{"compound": "Cs₅CuAs₂", "space_group": "R3̄m", "system": "(101̄0) face, 7.1 Å film", "method": "HSE12s", "calculated band gap E_g [eV]": 0.00}
{"compound": "LaZrSbO₆", "space_group": "P312", "system": "(112̄0) face, 8.1 Å film", "method": "HSE06", "calculated band gap E_g [eV]": 4.29}
{"compound": "CrGaSe₃", "space_group": "Cmc2₁", "method": "sX-LDA", "remark": "doubtful: the run may have ended in a false, metastable or unconverged electronic or spin state", "calculated band gap E_g [eV]": 0.46}
{"compound": "LaPtAuSi₂", "space_group": "P4/nmm", "system": "(100) face, 12.9 Å film", "method": "PBEsol", "calculated band gap E_g [eV]": 0.00}
{"compound": "TiNb₃C₂As₂", "space_group": "P3m1", "system": "(112̄0) face, 6.5 Å film", "method": "HSE06", "calculated band gap E_g [eV]": 0.00}
{"compound": "Ir3Sn4", "system": "(10-11) film, about 7 Å thick, with Si for the outermost Sn", "method": "HSE06", "calculated band gap E_g [eV]": 0.00}
{"compound": "Co₂NiGa₃", "space_group": "P3̄m1", "method": "HSE06", "calculated band gap E_g [eV]": 0.00}
{"compound": "ScHfIrPd", "space_group": "F-43m", "method": "HISS+SOC", "calculated band gap E_g [eV]": 0.00}